{"formula": "hydroxylated wurtzite ZnO(0001), with 5.6 bridging OH per nm²", "case": "surface Zn atom (bonded to 4 O, and to N of the adsorbate; 1.1 Å below the adsorbate-free surface's top heavy atom) beside the adsorbed product of the step O-H* + Sn(iPr)(NMe2)3 → O-Sn(iPr)(NMe2)2* + HNMe2, coverage 0.92 per nm²", "xc": "HSE06 ΔSCF on r²SCAN+rVV10 geometries", "remark": "its lab check passed, but had no case like this; the slab has an unscreened polarization field; the slab's own field lowers the top's lines by roughly 0.2 eV against the substrate's; its calibration, in a metal, may not carry over; the product may have lower forms", "EB(Zn 2p3/2) (adsorbate-free surface E_vac = 0, calibrated to one experimental line) [eV]": 1024.00}